Hf2Nb4CN5 (space group No. 156), neutral Nb vacancy (site 4 of 4), 48-atom simulation cell / DFT (r2SCAN) / DOS within ~0.4 eV of EF: 0.283 states/eV per atom
Ti7VMo4Co4 (space group No. 227), large pair separation / DFT (r2SCAN) (remark: doubtful) / pair interaction energy E_int (negative values indicate attraction): 0.186 eV
CaLa2Zn (space group No. 71) / DFT (PBEsol) / transverse acoustic velocity vT in polycrystalline form: 1.880 km/s / elastic-constant Debye temperature TD: 200.7 K
Ti5Ru4Zn (space group No. 123) / hybrid DFT (HSE06) / DOS within ~0.4 eV of EF: 0.203 states/eV per atom
Y4FeGa12 (space group No. 229) / DFT (PBEsol) / maximum site-projected spin moment: 1.384 μB
Ni3Sb2As2 (010) surface (space group No. 14), 6.4 Å slab / PBEsol+DMFT / max. long-lived d moment (PM state): 0.125 μB / largest instantaneous d-electron local moment: 1.008 μB / quasiparticle mass enhancement factor m*/mb: 1.218
Sr2SiO4 (space group No. 70), Sn at the Si position, sublattice concentration 1/6 / r2SCAN+rVV10 / ΔE_sub: 5.28 eV
Ta3WCu4Al4 (space group No. 8), Hf at the Ta position (next to 7 Al, 5 Cu, 1 Ta and 3 W), sublattice concentration 1/9 / DFT (r2SCAN) / DOS within ~0.4 eV of EF: 0.420 states/eV per atom
Cu2ZnGeTe4 (space group No. 82), Ti at the Cu position (site 2 of 2), sublattice concentration 1/8 / DFT (LDA) (remark: doubtful: it includes the strain energy of another functional's geometry) / ΔE_sub: 0.09 eV
Ba4PdAu (space group No. 15) / SevenNet-l3i5 (machine-learned potential) / G_VRH: 9.41 GPa / isotropic Young's modulus in the Voigt–Reuss–Hill (VRH) scheme: 25.97 GPa / Poisson's ratio from the Hill-averaged bulk and shear moduli: 0.380 / isotropic aggregate VP: 3.169 km/s / transverse acoustic velocity vT in polycrystalline form: 1.394 km/s / elastic-constant Debye temperature TD: 128.3 K
CrIrAl2 (space group Fm-3m), neutral Al vacancy, 32-atom cell / hybrid DFT (HSE06) / DOS within ~0.4 eV of EF: 0.162 states/eV per atom / spin polarization near the Fermi level: 12.13 % / total magnetization of the cell: 25.76 μB / maximum site-projected spin moment: 3.431 μB
Li4Ti4Pt4Al3Ga (space group No. 107) / hybrid DFT (HSE06) (remark: doubtful: it includes the strain energy of another functional's geometry) / E_f: -0.61 eV atom⁻¹